Computed values

- Al2O3 on the As-terminated (001) face of In0.5Ga0.5As, model's 40 As atoms bonded to two Ga and two In in the In0.5Ga0.5As in a stack: PBEsol on HSE06 geometries (remark: atoms' shifts narrowly missed their lab check; one small model of the interface; the alloy is an ordered stand-in) avg. initial-state As 3d CLS vs. mean BE in the In0.5Ga0.5As interior 0.00 eV, minimum arsenic 3d binding energy shift excluding final-state effects, measured from the average line inside the In0.5Ga0.5As -0.23 eV, maximum initial-state As 3d binding energy shift relative to the average line inside the In0.5Ga0.5As 0.17 eV